Calculated properties

| Crystal | Symmetry | Case | Method | Remark | Result |
|---|---|---|---|---|---|
| monoclinic P1 Sb1 Sn1 Sr2 | P2₁/m | - | OFR2 | doubtful | hole effective mass (harmonic mean over directions) 2.397 m0 |
| Cl6 Cs2 Mn1 Tl1 | - | (110) film, film thickness ~8 Å, plane indexed on the ordered lattice, I replacing the outermost Cl atoms | PBEsol | - | net magnetization 0.40 μB/atom |
| monoclinic Ga1 In7 S2 Se6 | Pm | Oᵢ⁰, calculated in a cell of 32 atoms | r2SCAN+D3(BJ) | - | maximum host-atom displacement Δr_max 0.622 angstrom |
| rhombohedral Ag1 Pt2 Sc4 | R3̄m | (101̄1) surface, 3.9 Å thick film | r2SCAN | - | electron work function 2.59 eV |
| monoclinic Hf1 In2 O7 Si1 | Cm | - | mBEEF | - | electron band mass 0.45 m0 |
| AlB2-type YB₂ | P6/mmm | Pb_Y, 1 out of 8 | LDA | - | DOS within ~0.4 eV of E_F 0.331 states/eV per atom |
| BTeS | P-1 | - | AFQMC | - | E_coh 3.912 eV/atom |
| trigonal B1 C1 Pd6 | P312 | - | r2SCAN | - | bulk elastic modulus 190 GPa |
| HoFe3BC | P63/mmc | - | r2SCAN | - | net magnetization 1.27 μB/atom |
| rhombohedral Hg4 Mg1 Te5 | R3m | (010) surface, 9.2 Å thick film | PBEsol | - | CBM depth below vacuum 4.19 eV |
| orthorhombic Ca2 Mg1 S3 | Immm | (010) surface, 13.8 Å thick film | HSE06 | - | theoretical energy band gap 3.81 eV |
| monoclinic Cs1 Se2 Ti1 | C2/c | - | HSE06 | - | theoretical energy band gap 1.89 eV |
| rhombohedral Bi1 La1 O3 | R3̄ | V_Bi⁰, 30-atom host supercell, chemical potentials taken from the elemental phases | PBEsol | - | defect formation enthalpy ΔH_f 4.05 eV |
| monoclinic Hf2 S4 Se2 Ti1 | C2/m | sheet, 2-layer slab | optPBE-vdW | - | theoretical direct band gap 0.331 eV |
| V3Cr5 | Im-3m | neutral V-on-Cr antisite (next to 8 Cr), 32-atom cell | HSE06 | - | DOS within ~0.4 eV of E_F 0.633 states/eV per atom |
| In3GaSe2S2 | P3m1 | Al substituting for In (site 4 of 6), 1 in 18 | r2SCAN+D3(BJ)-ATM | - | substitutional energy -0.64 eV |
| rhombohedral Cd1 Hg1 Te4 Zn2 | R3m | Mg_Zn (site 2 of 2), 1 out of 8 | N12 | - | theoretical width of the largest electronic gap close to E_F 0.250 eV; theoretical E_LUMO − E_HOMO 0.250 eV |
| ScSbSe2Te | Cm | - | mBEEF | - | electron band mass 0.49 m0 |
| orthorhombic Si1 Ti5 | Cmmm | (100) surface, 9.8 Å thick film | r2SCAN | - | electron work function 3.92 eV |
| Nb3WMn8 | P3m1 | Fe substituting for Mn (site 2 of 4), 1 in 24 | HSE06 | doubtful: the cell isn't fully relaxed | DOS within ~0.4 eV of E_F 0.541 states/eV per atom; degree of spin polarisation around E_F 35.48 %; M_tot per cell 70.99 Bohr magnetons; maximum site-projected spin moment 3.884 Bohr magnetons |
| orthorhombic Co1 Cu1 Ni1 O4 | Imma | - | r2SCAN | - | a-axis lattice constant 5.675 angstrom; cell length b 5.724 angstrom; length of lattice vector c 8.020 angstrom |
| Y3Cu2In3 | P31m | neutral In vacancy, 24-atom cell | PBEsol | - | DOS within ~0.4 eV of E_F 0.692 states/eV per atom |
| rhombohedral C1 Ga1 Hf2 | R3̄m | (112̄0) surface, 9.8 Å thick film | rev-vdW-DF2 | - | DOS within ~0.2 eV of E_F 0.588 states/eV per atom |
| monoclinic At6 La1 Li3 | C2 | V_At⁰ (site 3 of 3), 30-atom host supercell, chemical potentials taken from the elemental phases | HSE06 | doubtful: it includes the strain energy of another functional's geometry | defect formation enthalpy ΔH_f 3.58 eV |
| tetragonal Br4 Cs2 I2 Tc1 | I4/mmm | (100) surface, 3.9 Å thick film | HISS | - | electron work function 6.14 eV |
| trigonal Al1 Ru1 Zr1 | P31m | V_Al⁰, 27-atom host supercell, chemical potentials taken from the elemental phases | r2SCAN | - | defect formation enthalpy ΔH_f 2.80 eV |
| rhombohedral O6 Ti1 Y3 | R3 | - | MACE-MPA-0 (machine-learned potential) | - | bulk elastic modulus 139 GPa |
| monoclinic Al2 Ga2 Sr3 | C2/m | Zn_Al, 1 out of 8 | r2SCAN | - | substitutional energy 0.18 eV |
| tetragonal Al12 Mo2 Nb1 Ti1 | I4/mmm | V_Al⁰ (next to 8 Al and 4 Mo), 32-atom host supercell, chemical potentials taken from the elemental phases | HSE06 | doubtful: it includes the strain energy of another functional's geometry | defect formation enthalpy ΔH_f 0.90 eV |
| orthorhombic Pt1 Sr1 Te1 | Cmcm | - | r2SCAN | - | bulk elastic modulus 67 GPa |
| beta-FeB₄O₇ | - | Al_B (site 2 of 2), 1 out of 16 | PBEsol | - | DOS within ~0.4 eV of E_F 0.258 states/eV per atom; degree of spin polarisation around E_F -100 %; M_tot per cell 16 Bohr magnetons; maximum site-projected spin moment 3.428 Bohr magnetons |
| Sr2ZnGa2 | C2/m | neutral Ga vacancy (9-fold site), 30-atom cell, from the pure elements | HSE06 | doubtful: it includes the strain energy of another functional's geometry | defect formation enthalpy ΔH_f 1.10 eV |